Within PBEsol, Ti3Mn6Al2Si2 (R-3m) (remark: the magnetic order is undecided) is found to have a magnetic moment of 0.31 μB per atom.